Simulation summary

formula, space group, case, functional, remark, result
monoclinic HfO2, P21/c, interstitial Ti, HSE06, a lower state may be missing; less sure for a partly filled d or f shell; a charge may not be stable; the host's gap may be too narrow; this method missed its lab check, E_CBM - E(2-/-) 0.21 eV
alpha-As2Se3, -, "substitutional Hf on the As site, 4e Wyckoff site, 3 Se neighbours, mean distance 2.42 Å", HSE06, "spin-orbit coupling matters here, and is left out; less sure for a partly filled d or f shell; a charge may not be stable; this method missed its lab check", E_CBM - E(3-/2-) 0.16 eV
O at an interstitial site in amorphous Ga-Zn oxide (Ga:Zn = 1:1 at. ratio), -, "site adopting a peroxide structure at charge 0, where one O sits 1.92 and 1.93 Å from two Ga and the other 2.04 and 2.13 Å from two Zn", HSE06 (relaxed in HSE06), "a learned potential made the glass; not checked against measurements, and a related check on crystals missed; one site in one model; may include the glass's own relaxation; includes a lasting rearrangement of the glass; a lower form of another sort isn't counted", E_CBM - E(2-/-) 2.05 eV; E(2-/-) - E_VBM 0.81 eV
N-site Ag substitutional in a freestanding hexagonal BN sheet, -, -, rev-vdW-DF2, the electrons may not be bound; the conduction band edge is a weakly bound state; such values missed their lab check, E_CBM - E(-/0) 0.08 eV